DFT results

Q: What does HSE06 give for a F–Pt defect pair (F_i–Pt_Si) in silicon (charge 0, spin 1/2, about Cs symmetry, nucleus: Si with 4 Si at 2.36 Å, 5.93 Å from the atom with the most spin, mean of 2 alike) (remark: sensitive to the k-mesh; the isotropic part lacks core polarization)?
A: The principal ²⁹Si hyperfine value (smallest in size) is -25.0 MHz, the principal ²⁹Si hyperfine value (middle in size) is -25.7 MHz and the principal ²⁹Si hyperfine value (largest in size) is -38.0 MHz.